{"formula": "orthorhombic BaLaCuTeSe2", "sg": "#63", "case": "p-type transport", "xc": "HSE06 + spin-orbit coupling", "Seebeck coefficient at 900 K and a carrier concentration of 1e+18 cm⁻³ [μV/K]": 629, "Seebeck coefficient at 900 K and a carrier concentration of 1e+19 cm⁻³ [μV/K]": 432, "Seebeck coefficient at 900 K and a carrier concentration of 1e+20 cm⁻³ [μV/K]": 244, "Seebeck coefficient at 900 K and a carrier concentration of 1e+21 cm⁻³ [μV/K]": 95}
{"formula": "orthorhombic MgSnAsP", "sg": "#24", "case": "electrons in the conduction band", "xc": "HSE06 + spin-orbit coupling", "Seebeck coefficient at 900 K and a carrier concentration of 1e+18 cm⁻³ [μV/K]": -438, "Seebeck coefficient at 900 K and a carrier concentration of 1e+19 cm⁻³ [μV/K]": -261, "Seebeck coefficient at 900 K and a carrier concentration of 1e+20 cm⁻³ [μV/K]": -183}
{"formula": "BaAl2P2", "sg": "P21/c", "case": "holes", "xc": "r2SCAN + spin-orbit coupling", "remark": "The undoped crystal's own electrons and holes change the coefficient by 10 μV/K or more up to 10¹⁸ per cm³ at 900 K, and the second set's often at heavier doping and lower temperature too. Those values hang on the gap, and on giving electrons and holes the same relaxation time. r2SCAN usually makes a gap too narrow. HSE06 gives these bands a gap of 1.56 eV", "Seebeck coefficient at 900 K and a carrier concentration of 1e+18 cm⁻³ [μV/K]": 672, "Seebeck coefficient at 900 K and a carrier concentration of 1e+19 cm⁻³ [μV/K]": 497, "Seebeck coefficient at 900 K and a carrier concentration of 1e+20 cm⁻³ [μV/K]": 300, "Seebeck coefficient at 900 K and a carrier concentration of 1e+21 cm⁻³ [μV/K]": 112}
{"formula": "monoclinic Ag3In(AsO4)2", "sg": "#12", "case": "electrons in the conduction band", "xc": "r2SCAN + spin-orbit coupling", "remark": "The undoped crystal's own electrons and holes change the coefficient by 10 μV/K or more up to 10¹⁸ per cm³ at 900 K, and the second set's often at heavier doping and lower temperature too. Those values hang on the gap, and on giving electrons and holes the same relaxation time. r2SCAN usually makes a gap too narrow. HSE06 gives these bands a gap of 2.00 eV", "Seebeck coefficient at 900 K and a carrier concentration of 1e+18 cm⁻³ [μV/K]": -415, "Seebeck coefficient at 900 K and a carrier concentration of 1e+19 cm⁻³ [μV/K]": -290, "Seebeck coefficient at 900 K and a carrier concentration of 1e+20 cm⁻³ [μV/K]": -120}
{"formula": "triclinic NbSe2Br2", "sg": "#2", "case": "electrons in the conduction band", "xc": "r2SCAN + spin-orbit coupling", "remark": "The undoped crystal's own electrons and holes change the coefficient by 10 μV/K or more up to 10¹⁸ per cm³ at 900 K, and the second set's often at heavier doping and lower temperature too. Those values hang on the gap, and on giving electrons and holes the same relaxation time. r2SCAN usually makes a gap too narrow. HSE06 gives these bands a gap of 1.84 eV", "Seebeck coefficient at 900 K and a carrier concentration of 1e+18 cm⁻³ [μV/K]": -628, "Seebeck coefficient at 900 K and a carrier concentration of 1e+19 cm⁻³ [μV/K]": -536, "Seebeck coefficient at 900 K and a carrier concentration of 1e+20 cm⁻³ [μV/K]": -340, "Seebeck coefficient at 900 K and a carrier concentration of 1e+21 cm⁻³ [μV/K]": -144}
{"formula": "CuSnIrS4", "sg": "Imma", "case": "holes", "xc": "HSE06 + spin-orbit coupling", "Seebeck coefficient at 900 K and a carrier concentration of 1e+18 cm⁻³ [μV/K]": 730, "Seebeck coefficient at 900 K and a carrier concentration of 1e+19 cm⁻³ [μV/K]": 532, "Seebeck coefficient at 900 K and a carrier concentration of 1e+20 cm⁻³ [μV/K]": 335, "Seebeck coefficient at 900 K and a carrier concentration of 1e+21 cm⁻³ [μV/K]": 150}
{"formula": "ZnZrF6", "sg": "Fm-3m", "case": "holes", "xc": "HSE06 + spin-orbit coupling", "Seebeck coefficient at 900 K and a carrier concentration of 1e+18 cm⁻³ [μV/K]": 848, "Seebeck coefficient at 900 K and a carrier concentration of 1e+19 cm⁻³ [μV/K]": 650, "Seebeck coefficient at 900 K and a carrier concentration of 1e+20 cm⁻³ [μV/K]": 451, "Seebeck coefficient at 900 K and a carrier concentration of 1e+21 cm⁻³ [μV/K]": 252}
{"formula": "rhombohedral MgZnSeS", "sg": "#160", "case": "p-type transport", "xc": "HSE06 + spin-orbit coupling", "Seebeck coefficient at 900 K and a carrier concentration of 1e+18 cm⁻³ [μV/K]": 652, "Seebeck coefficient at 900 K and a carrier concentration of 1e+19 cm⁻³ [μV/K]": 455, "Seebeck coefficient at 900 K and a carrier concentration of 1e+20 cm⁻³ [μV/K]": 265, "Seebeck coefficient at 900 K and a carrier concentration of 1e+21 cm⁻³ [μV/K]": 119}
{"formula": "Rb4SnO4", "sg": "P-1", "case": "electrons", "xc": "r2SCAN + spin-orbit coupling", "Seebeck coefficient at 900 K and a carrier concentration of 1e+18 cm⁻³ [μV/K]": -527, "Seebeck coefficient at 900 K and a carrier concentration of 1e+19 cm⁻³ [μV/K]": -331, "Seebeck coefficient at 900 K and a carrier concentration of 1e+20 cm⁻³ [μV/K]": -150}
{"formula": "Zn2Si2SbAs3", "sg": "C2", "case": "holes", "xc": "r2SCAN + spin-orbit coupling", "remark": "The undoped crystal's own electrons and holes change the coefficient by 10 μV/K or more up to 10¹⁸ per cm³ at 900 K, and the second set's often at heavier doping and lower temperature too. Those values hang on the gap, and on giving electrons and holes the same relaxation time. r2SCAN usually makes a gap too narrow. HSE06 gives these bands a gap of 1.29 eV", "Seebeck coefficient at 900 K and a carrier concentration of 1e+18 cm⁻³ [μV/K]": 603, "Seebeck coefficient at 900 K and a carrier concentration of 1e+19 cm⁻³ [μV/K]": 427, "Seebeck coefficient at 900 K and a carrier concentration of 1e+20 cm⁻³ [μV/K]": 246, "Seebeck coefficient at 900 K and a carrier concentration of 1e+21 cm⁻³ [μV/K]": 114}
{"formula": "η-Ta2N3", "sg": "#62", "case": "electrons in the conduction band", "xc": "HSE06 + spin-orbit coupling", "Seebeck coefficient at 900 K and a carrier concentration of 1e+18 cm⁻³ [μV/K]": 16, "Seebeck coefficient at 900 K and a carrier concentration of 1e+19 cm⁻³ [μV/K]": 16, "Seebeck coefficient at 900 K and a carrier concentration of 1e+20 cm⁻³ [μV/K]": 17, "Seebeck coefficient at 900 K and a carrier concentration of 1e+21 cm⁻³ [μV/K]": 20}
{"formula": "monoclinic Sc2GeO5", "sg": "#15", "case": "p-type transport", "xc": "HSE06 + spin-orbit coupling", "Seebeck coefficient at 900 K and a carrier concentration of 1e+18 cm⁻³ [μV/K]": 781, "Seebeck coefficient at 900 K and a carrier concentration of 1e+19 cm⁻³ [μV/K]": 583, "Seebeck coefficient at 900 K and a carrier concentration of 1e+20 cm⁻³ [μV/K]": 384, "Seebeck coefficient at 900 K and a carrier concentration of 1e+21 cm⁻³ [μV/K]": 183}
{"formula": "orthorhombic calcium indate (CaIn2O4)", "sg": "#62", "case": "p-type transport", "xc": "r2SCAN + spin-orbit coupling", "Seebeck coefficient at 900 K and a carrier concentration of 1e+18 cm⁻³ [μV/K]": 875, "Seebeck coefficient at 900 K and a carrier concentration of 1e+19 cm⁻³ [μV/K]": 677, "Seebeck coefficient at 900 K and a carrier concentration of 1e+20 cm⁻³ [μV/K]": 478, "Seebeck coefficient at 900 K and a carrier concentration of 1e+21 cm⁻³ [μV/K]": 280}
{"formula": "orthorhombic PdSnS", "sg": "#29", "case": "p-type transport", "xc": "HSE06 + spin-orbit coupling", "Seebeck coefficient at 900 K and a carrier concentration of 1e+18 cm⁻³ [μV/K]": -81, "Seebeck coefficient at 900 K and a carrier concentration of 1e+19 cm⁻³ [μV/K]": 5, "Seebeck coefficient at 900 K and a carrier concentration of 1e+20 cm⁻³ [μV/K]": 266, "Seebeck coefficient at 900 K and a carrier concentration of 1e+21 cm⁻³ [μV/K]": 124}
{"formula": "orthorhombic YBO2Se", "sg": "#36", "case": "p-type transport", "xc": "HSE06 + spin-orbit coupling", "Seebeck coefficient at 900 K and a carrier concentration of 1e+18 cm⁻³ [μV/K]": 624, "Seebeck coefficient at 900 K and a carrier concentration of 1e+19 cm⁻³ [μV/K]": 426, "Seebeck coefficient at 900 K and a carrier concentration of 1e+20 cm⁻³ [μV/K]": 228, "Seebeck coefficient at 900 K and a carrier concentration of 1e+21 cm⁻³ [μV/K]": 63}
{"formula": "monoclinic Y3BiO3", "sg": "#12", "case": "p-type transport", "xc": "r2SCAN + spin-orbit coupling", "remark": "The undoped crystal's own electrons and holes change the coefficient by 10 μV/K or more up to 10¹⁹ per cm³ at 600 K and up to 10¹⁹ at 900 K, and the second set's often at heavier doping and lower temperature too. Those values hang on the gap, and on giving electrons and holes the same relaxation time. r2SCAN usually makes a gap too narrow. HSE06 gives these bands a gap of 0.70 eV", "Seebeck coefficient at 900 K and a carrier concentration of 1e+18 cm⁻³ [μV/K]": 284, "Seebeck coefficient at 900 K and a carrier concentration of 1e+19 cm⁻³ [μV/K]": 296, "Seebeck coefficient at 900 K and a carrier concentration of 1e+20 cm⁻³ [μV/K]": 248, "Seebeck coefficient at 900 K and a carrier concentration of 1e+21 cm⁻³ [μV/K]": 76}
{"formula": "tetragonal Ga2SiTe", "sg": "#122", "case": "electrons in the conduction band", "xc": "r2SCAN + spin-orbit coupling", "remark": "The undoped crystal's own electrons and holes change the coefficient by 10 μV/K or more up to 10¹⁸ per cm³ at 900 K, and the second set's often at heavier doping and lower temperature too. Those values hang on the gap, and on giving electrons and holes the same relaxation time. r2SCAN usually makes a gap too narrow. HSE06 gives these bands a gap of 1.28 eV", "Seebeck coefficient at 900 K and a carrier concentration of 1e+18 cm⁻³ [μV/K]": -636, "Seebeck coefficient at 900 K and a carrier concentration of 1e+19 cm⁻³ [μV/K]": -504, "Seebeck coefficient at 900 K and a carrier concentration of 1e+20 cm⁻³ [μV/K]": -310, "Seebeck coefficient at 900 K and a carrier concentration of 1e+21 cm⁻³ [μV/K]": -138}
{"formula": "monoclinic Cd2Ge2As3P", "sg": "#5", "case": "electrons in the conduction band", "xc": "r2SCAN + spin-orbit coupling", "remark": "The undoped crystal's own electrons and holes change the coefficient by 10 μV/K or more up to 10¹⁸ per cm³ at 900 K, and the second set's often at heavier doping and lower temperature too. Those values hang on the gap, and on giving electrons and holes the same relaxation time. r2SCAN usually makes a gap too narrow. HSE06 gives these bands a gap of 0.83 eV", "Seebeck coefficient at 900 K and a carrier concentration of 1e+18 cm⁻³ [μV/K]": -220, "Seebeck coefficient at 900 K and a carrier concentration of 1e+19 cm⁻³ [μV/K]": -128}
{"formula": "tetragonal Nb2Co2InSb", "sg": "#122", "case": "p-type transport", "xc": "HSE06 + spin-orbit coupling", "Seebeck coefficient at 900 K and a carrier concentration of 1e+18 cm⁻³ [μV/K]": 451, "Seebeck coefficient at 900 K and a carrier concentration of 1e+19 cm⁻³ [μV/K]": 438, "Seebeck coefficient at 900 K and a carrier concentration of 1e+20 cm⁻³ [μV/K]": 256, "Seebeck coefficient at 900 K and a carrier concentration of 1e+21 cm⁻³ [μV/K]": 112}
{"formula": "orthorhombic zirconium triselenide (ZrSe3)", "sg": "#63", "case": "electrons in the conduction band", "xc": "r2SCAN + spin-orbit coupling", "remark": "The undoped crystal's own electrons and holes change the coefficient by 10 μV/K or more up to 10¹⁸ per cm³ at 600 K and up to 10¹⁹ at 900 K, and the second set's often at heavier doping and lower temperature too. Those values hang on the gap, and on giving electrons and holes the same relaxation time. r2SCAN usually makes a gap too narrow. HSE06 gives these bands a gap of 0.91 eV", "Seebeck coefficient at 900 K and a carrier concentration of 1e+18 cm⁻³ [μV/K]": -238, "Seebeck coefficient at 900 K and a carrier concentration of 1e+19 cm⁻³ [μV/K]": -339, "Seebeck coefficient at 900 K and a carrier concentration of 1e+20 cm⁻³ [μV/K]": -291, "Seebeck coefficient at 900 K and a carrier concentration of 1e+21 cm⁻³ [μV/K]": -123}
{"formula": "tetragonal AgZn2GaSe4", "sg": "#121", "case": "electrons in the conduction band", "xc": "r2SCAN + spin-orbit coupling", "Seebeck coefficient at 900 K and a carrier concentration of 1e+18 cm⁻³ [μV/K]": -368, "Seebeck coefficient at 900 K and a carrier concentration of 1e+19 cm⁻³ [μV/K]": -185, "Seebeck coefficient at 900 K and a carrier concentration of 1e+20 cm⁻³ [μV/K]": -64}
{"formula": "triclinic AgBi3O2(PO4)2", "sg": "#1", "case": "p-type transport", "xc": "HSE06 + spin-orbit coupling", "Seebeck coefficient at 900 K and a carrier concentration of 1e+18 cm⁻³ [μV/K]": 759, "Seebeck coefficient at 900 K and a carrier concentration of 1e+19 cm⁻³ [μV/K]": 560, "Seebeck coefficient at 900 K and a carrier concentration of 1e+20 cm⁻³ [μV/K]": 362, "Seebeck coefficient at 900 K and a carrier concentration of 1e+21 cm⁻³ [μV/K]": 160}
{"formula": "tetragonal HfZr2Pd4Sb4", "sg": "#121", "case": "p-type transport", "xc": "r2SCAN + spin-orbit coupling", "remark": "The undoped crystal's own electrons and holes change the coefficient by 10 μV/K or more up to 10¹⁸ per cm³ at 600 K and up to 10¹⁹ at 900 K, and the second set's often at heavier doping and lower temperature too. Those values hang on the gap, and on giving electrons and holes the same relaxation time. HSE06 gives these bands a gap of 0.77 eV", "Seebeck coefficient at 900 K and a carrier concentration of 1e+18 cm⁻³ [μV/K]": 38, "Seebeck coefficient at 900 K and a carrier concentration of 1e+19 cm⁻³ [μV/K]": 429, "Seebeck coefficient at 900 K and a carrier concentration of 1e+20 cm⁻³ [μV/K]": 339, "Seebeck coefficient at 900 K and a carrier concentration of 1e+21 cm⁻³ [μV/K]": 154}
{"formula": "cubic antiperovskite Ca3BiN", "case": "p-type transport", "xc": "r2SCAN + spin-orbit coupling", "remark": "The undoped crystal's own electrons and holes change the coefficient by 10 μV/K or more up to 10¹⁸ per cm³ at 600 K and up to 10¹⁹ at 900 K, and the second set's often at heavier doping and lower temperature too. Those values hang on the gap, and on giving electrons and holes the same relaxation time. r2SCAN usually makes a gap too narrow. HSE06 gives these bands a gap of 0.63 eV", "Seebeck coefficient at 900 K and a carrier concentration of 1e+18 cm⁻³ [μV/K]": 121, "Seebeck coefficient at 900 K and a carrier concentration of 1e+19 cm⁻³ [μV/K]": 242, "Seebeck coefficient at 900 K and a carrier concentration of 1e+20 cm⁻³ [μV/K]": 120}
{"formula": "SrMg2N2", "sg": "P-3m1", "case": "electrons", "xc": "HSE06 + spin-orbit coupling", "Seebeck coefficient at 900 K and a carrier concentration of 1e+18 cm⁻³ [μV/K]": -613, "Seebeck coefficient at 900 K and a carrier concentration of 1e+19 cm⁻³ [μV/K]": -419, "Seebeck coefficient at 900 K and a carrier concentration of 1e+20 cm⁻³ [μV/K]": -250, "Seebeck coefficient at 900 K and a carrier concentration of 1e+21 cm⁻³ [μV/K]": -111}
{"formula": "cubic PtIn6Ge2O9", "sg": "#225", "case": "p-type transport", "xc": "HSE06 + spin-orbit coupling", "Seebeck coefficient at 900 K and a carrier concentration of 1e+18 cm⁻³ [μV/K]": 802, "Seebeck coefficient at 900 K and a carrier concentration of 1e+19 cm⁻³ [μV/K]": 604, "Seebeck coefficient at 900 K and a carrier concentration of 1e+20 cm⁻³ [μV/K]": 406, "Seebeck coefficient at 900 K and a carrier concentration of 1e+21 cm⁻³ [μV/K]": 207}
{"formula": "LaAg3Se3", "sg": "R-3", "case": "electrons", "xc": "r2SCAN + spin-orbit coupling", "Seebeck coefficient at 900 K and a carrier concentration of 1e+18 cm⁻³ [μV/K]": -444, "Seebeck coefficient at 900 K and a carrier concentration of 1e+19 cm⁻³ [μV/K]": -252, "Seebeck coefficient at 900 K and a carrier concentration of 1e+20 cm⁻³ [μV/K]": -98}
{"formula": "SrAl2SiO3N2", "sg": "P212121", "case": "holes", "xc": "HSE06 + spin-orbit coupling", "remark": "The holes are so heavy that they may hop rather than move in bands, which the calculation assumes", "Seebeck coefficient at 900 K and a carrier concentration of 1e+18 cm⁻³ [μV/K]": 802, "Seebeck coefficient at 900 K and a carrier concentration of 1e+19 cm⁻³ [μV/K]": 604, "Seebeck coefficient at 900 K and a carrier concentration of 1e+20 cm⁻³ [μV/K]": 405, "Seebeck coefficient at 900 K and a carrier concentration of 1e+21 cm⁻³ [μV/K]": 207}
{"formula": "triclinic Nb2MoO8", "sg": "#1", "case": "electrons in the conduction band", "xc": "r2SCAN + spin-orbit coupling", "Seebeck coefficient at 900 K and a carrier concentration of 1e+18 cm⁻³ [μV/K]": -725, "Seebeck coefficient at 900 K and a carrier concentration of 1e+19 cm⁻³ [μV/K]": -527, "Seebeck coefficient at 900 K and a carrier concentration of 1e+20 cm⁻³ [μV/K]": -334, "Seebeck coefficient at 900 K and a carrier concentration of 1e+21 cm⁻³ [μV/K]": -178}
{"formula": "Mg3CdO4", "sg": "Pmn21", "case": "electrons", "xc": "r2SCAN + spin-orbit coupling", "Seebeck coefficient at 900 K and a carrier concentration of 1e+18 cm⁻³ [μV/K]": -499, "Seebeck coefficient at 900 K and a carrier concentration of 1e+19 cm⁻³ [μV/K]": -304, "Seebeck coefficient at 900 K and a carrier concentration of 1e+20 cm⁻³ [μV/K]": -130}
{"formula": "triclinic CuZn3InS5", "sg": "#1", "case": "electrons in the conduction band", "xc": "r2SCAN + spin-orbit coupling", "Seebeck coefficient at 900 K and a carrier concentration of 1e+18 cm⁻³ [μV/K]": -429, "Seebeck coefficient at 900 K and a carrier concentration of 1e+19 cm⁻³ [μV/K]": -238, "Seebeck coefficient at 900 K and a carrier concentration of 1e+20 cm⁻³ [μV/K]": -89}
{"formula": "Rb3(B12H12)Cl", "sg": "R-3m", "case": "electrons", "xc": "r2SCAN + spin-orbit coupling", "Seebeck coefficient at 900 K and a carrier concentration of 1e+18 cm⁻³ [μV/K]": -541, "Seebeck coefficient at 900 K and a carrier concentration of 1e+19 cm⁻³ [μV/K]": -345, "Seebeck coefficient at 900 K and a carrier concentration of 1e+20 cm⁻³ [μV/K]": -168}